First-principles data

MS2 predicts that a neutral Sc-on-In antisite in Sc2Ni2In [P4/mbm] (30-atom cell, from the pure elements) (remark: doubtful: it includes the strain energy of another functional's geometry) has a formation energy of 0.75 eV.
r2SCAN+rVV10 gives a neutral tellurium vacancy in lead telluride [I4/mmm, #139] ((001) biaxial strain ε = +1%, 32-atom cell, Pb-rich limit) (remark: doubtful: it includes the strain energy of another functional's geometry) a formation energy of 1.51 eV.
SCAN predicts that a neutral antimony vacancy in SbBN$_2$ [P$\bar{3}$m1, #164] (32-atom host supercell, chemical potentials taken from the elemental phases) (remark: doubtful: it includes the strain energy of another functional's geometry) has a formation energy of 1.20 eV.
PET-OMat-S (machine-learned potential) predicts that a neutral aluminum-on-magnesium antisite in Al$_3$Mg [Cmmm, #65] (32-atom host supercell, Mg-rich regime) has a formation energy of -0.12 eV.
DFT (r2SCAN) predicts that a neutral Ge vacancy (next to 2 Ge and 2 Si) in Ge5Si [Cm] (30-atom cell, Si-rich) (remark: doubtful: it includes the strain energy of another functional's geometry) has a formation energy of 3.64 eV.
DFT (LDA) predicts that a neutral germanium vacancy in FeSi-type cobalt monogermanide (32-atom host supercell, Co-rich regime) (remark: doubtful: it includes the strain energy of another functional's geometry) has a formation energy of 1.84 eV.
DFT-PBEsol predicts that a neutral zirconium vacancy in AlZr$_2$N MAX phase (32-atom host supercell, chemical potentials taken from the elemental phases) (remark: doubtful: it includes the strain energy of another functional's geometry) has a formation energy of 3.92 eV.
rev-vdW-DF2 gives neutral copper in an interstitial position in PtHfSe$_4$ [P$\bar{3}$m1, #164] (24-atom host supercell, chemical potentials taken from the elemental phases) a formation energy of 0.52 eV.